Calculated properties

Calculations on tetragonal In2LiSnSr [I4mm] with WC yield an electronic DOS in a window of about ±0.4 eV centered on the Fermi energy of 0.229 states/eV per atom.
With MS-B86bl, we obtain for hexagonal Cu3Ni3Ta2 [P-6m2] an electronic DOS in a window of about ±0.4 eV centered on the Fermi energy of 0.843 states/eV per atom.
With r²SCAN, we obtain for tetragonal Cu2HgSbSe4 [I-42m] (remark: doubtful: the average over energy may be far from the value at the Fermi level itself, and can even change the other way) an electronic DOS in a window of about ±0.4 eV centered on the Fermi energy of 0.319 states/eV per atom.
With HSE12s, we obtain for fluorite-type Al2Cu an electronic DOS in a window of about ±0.4 eV centered on the Fermi energy of 0.239 states/eV per atom.
Calculations on rhombohedral AlIrTa3Zr3 [R3] (m/n superlattice, m = 1, n = 1) with LDA (VWN) yield an electronic DOS in a window of about ±0.4 eV centered on the Fermi energy of 0.739 states/eV per atom.
With GGA-PBEsol, we obtain for orthorhombic C6Cr2HfTa2Zr [Pmm2] (m/n superlattice, m = 1, n = 1) an electronic DOS in a window of about ±0.4 eV centered on the Fermi energy of 0.454 states/eV per atom, a spin polarization around the Fermi energy of 38.67 % and a max. atomic spin moment m_s of 1.929 μ_B.
With HSE, we obtain for Pd2NiPtSi2 [P21/m] (2 + 2 superlattice) an electronic DOS in a window of about ±0.4 eV centered on the Fermi energy of 0.135 states/eV per atom.
With DFT-LDA, we obtain for CsCl-type InRh an electronic DOS in a window of about ±0.4 eV centered on the Fermi energy of 0.502 states/eV per atom.
Calculations on rhombohedral Bi2Hg4Sr [R-3m] with LAK yield an electronic DOS in a window of about ±0.4 eV centered on the Fermi energy of 0.328 states/eV per atom.
Calculations on hexagonal MnS2 [P6_3/mmc] with optB88-vdW yield an electronic DOS in a window of about ±0.4 eV centered on the Fermi energy of 0.522 states/eV per atom, a spin polarization around the Fermi energy of 70.34 % and a max. atomic spin moment m_s of 1.198 μ_B. Experimentally, MnS2 (Pa-3) has an ordered moment of 5 μB (for Mn, 4.2 K).
Calculations on hexagonal GePt2Y [P6_3/mmc] with optB88-vdW yield an electronic DOS in a window of about ±0.4 eV centered on the Fermi energy of 0.427 states/eV per atom.
Calculations on tetragonal CGeSn [I4_1md] with GGA-PBEsol yield an electronic DOS in a window of about ±0.4 eV centered on the Fermi energy of 0.342 states/eV per atom.
With GGA-PBEsol, we obtain for Ni5CuIn2 [R-3m] an electronic DOS in a window of about ±0.4 eV centered on the Fermi energy of 0.822 states/eV per atom.
Calculations on orthorhombic CaGeNiPdSi [Pma2] (m/n superlattice, m = 2, n = 2) with GGA-PBEsol yield an electronic DOS in a window of about ±0.4 eV centered on the Fermi energy of 0.517 states/eV per atom.
With HSE, we obtain for trigonal Ag2LiPSbYb [P3m1] (m/n superlattice, m = 1, n = 1) an electronic DOS in a window of about ±0.4 eV centered on the Fermi energy of 0.380 states/eV per atom.
Calculations on tetragonal AlGaVZn [I-4m2] (m/n superlattice, m = 1, n = 1) with HSE yield an electronic DOS in a window of about ±0.4 eV centered on the Fermi energy of 0.353 states/eV per atom.